* NbMoSe2Te2 (space group No. 187), point defect Vac(Mo)⁰, 24-atom cell, from the pure elements: PET-OMAD-S (machine-learned potential) (remark: doubtful: it includes the strain energy of another functional's geometry) energy of formation 2.90 eV
* NaAu3 (space group No. 225): PET-OMat-S (machine-learned potential) cell volume per atom 18.8 Å3/atom